According to AM05, La<sub>2</sub>Sc<sub>2</sub>BiSb [I4mm, no. 107] (remark: without LO-TO splitting) has an ω<sub>max</sub>(Γ) of 224 cm⁻¹.

At the rVV10 level, CdSn2O2Br2 [C2/m] (remark: without LO-TO splitting) shows an ω<sub>max</sub>(Γ) of 410 cm⁻¹.

According to r²SCAN, ScBi<sub>3</sub>Se<sub>6</sub> [P2<sub>1</sub>/m, no. 11] (remark: without LO-TO splitting) has an ω<sub>max</sub>(Γ) of 214 cm⁻¹.

According to PBEsol, Sr<sub>2</sub>Pd<sub>2</sub>Ga [C2/c, no. 15] (remark: without LO-TO splitting) has an ω<sub>max</sub>(Γ) of 202 cm⁻¹.

According to PBEsol, MgY<sub>4</sub>In<sub>3</sub> [I4/mmm, no. 139] (remark: without LO-TO splitting) has an ω<sub>max</sub>(Γ) of 235 cm⁻¹.

At the PET-OMat-S (machine-learned potential) level, MoMnGaC [P-3m1, no. 164] (remark: without LO-TO splitting) shows an ω<sub>max</sub>(Γ) of 623 cm⁻¹.

At the PET-OMAD-S (machine-learned potential) level, CaMgYZn [P4mm, no. 99] (remark: without LO-TO splitting) shows an ω<sub>max</sub>(Γ) of 211 cm⁻¹.

At the PBEsol level, CaMg<sub>5</sub>As<sub>4</sub> [P-3m1, no. 164] (remark: without LO-TO splitting) shows an ω<sub>max</sub>(Γ) of 281 cm⁻¹.

At the PBEsol level, Ca<sub>3</sub>Mg<sub>3</sub>In<sub>2</sub>Ga [P-62m, no. 189] (remark: without LO-TO splitting) shows an ω<sub>max</sub>(Γ) of 214 cm⁻¹.

At the PET-MAD-S 1.6 (machine-learned potential) level, Li<sub>2</sub>SrAg<sub>2</sub>P<sub>2</sub> [R-3m, no. 166] (remark: without LO-TO splitting) shows an ω<sub>max</sub>(Γ) of 385 cm⁻¹.

According to SevenNet-l3i5+D3(BJ) (machine-learned potential), TiP<sub>2</sub>O<sub>6</sub>F<sub>2</sub> [P-3, no. 147] (remark: without LO-TO splitting) has an ω<sub>max</sub>(Γ) of 1096 cm⁻¹.

According to PBEsol, MgYHgTl [F-43m, no. 216] (remark: without LO-TO splitting) has an ω<sub>max</sub>(Γ) of 173 cm⁻¹.

At the SevenNet-0 (machine-learned potential) level, FeCu<sub>2</sub>Al<sub>4</sub> [R-3m, no. 166] (remark: without LO-TO splitting) shows an ω<sub>max</sub>(Γ) of 309 cm⁻¹.

According to MACE-MPA-0 (machine-learned potential), Ti<sub>2</sub>NbSb [P4/mmm, no. 123] (remark: without LO-TO splitting) has an ω<sub>max</sub>(Γ) of 197 cm⁻¹.

At the PET-OMat-S (machine-learned potential) level, CaFeIrP2 [I-4m2] (remark: without LO-TO splitting) shows an ω<sub>max</sub>(Γ) of 383 cm⁻¹.

At the EAM (force field) level, Ti<sub>4</sub>Mo<sub>3</sub> [R-3m, no. 166] (remark: without LO-TO splitting) shows an ω<sub>max</sub>(Γ) of 284 cm⁻¹.

According to PBEsol, Ti<sub>6</sub>Al<sub>2</sub>O [P-3m1, no. 164] (remark: without LO-TO splitting) has an ω<sub>max</sub>(Γ) of 497 cm⁻¹.

According to SevenNet-l3i5 (machine-learned potential), Mg<sub>2</sub>Cd<sub>2</sub>ZnS<sub>5</sub> [Cm, no. 8] (remark: without LO-TO splitting) has an ω<sub>max</sub>(Γ) of 339 cm⁻¹.

At the PBEsol level, RbLi2InCl6 [R-3] (remark: without LO-TO splitting) shows an ω<sub>max</sub>(Γ) of 320 cm⁻¹.

At the PET-MAD-S 1.6 (machine-learned potential) level, Pd7AlGe2 [I4/mmm] (remark: without LO-TO splitting) shows an ω<sub>max</sub>(Γ) of 246 cm⁻¹.

At the PBEsol level, Mg<sub>6</sub>AgAl [I4/mmm, no. 139] (remark: without LO-TO splitting) shows an ω<sub>max</sub>(Γ) of 269 cm⁻¹.

At the SevenNet-0 (machine-learned potential) level, LaBS<sub>3</sub> [P2<sub>1</sub>/m, no. 11] (remark: without LO-TO splitting) shows an ω<sub>max</sub>(Γ) of 764 cm⁻¹.

At the rVV10 level, YZnPS [R-3m, no. 166] (remark: without LO-TO splitting) shows an ω<sub>max</sub>(Γ) of 290 cm⁻¹.

According to MACE-MPA-0 (machine-learned potential), Sc<sub>6</sub>PtSe<sub>2</sub> [P-62m, no. 189] (remark: without LO-TO splitting) has an ω<sub>max</sub>(Γ) of 221 cm⁻¹.